First-principles data

[rev-vdW-DF2] CH2CH2I adsorbed on Ir(111) precovered with 7.8 Cl per nm², 1.03 nm² cell (remark: the search may have missed a lower arrangement of the layer): shortest bond from adsorbate C to surface Ir = 2.16 Å, longest C-H bond length within the adsorbate = 1.10 Å, C-C bond length within the adsorbate = 1.50 Å, C-I bond length within the adsorbate = 2.20 Å